First-principles data

formula; symmetry; system; theory; calculated energy of the lowest unoccupied state relative to the highest occupied state [eV]
BiAlO3; P4mm; Ge substituting for Bi, 1 in 8; r²SCAN+rVV10; 0.609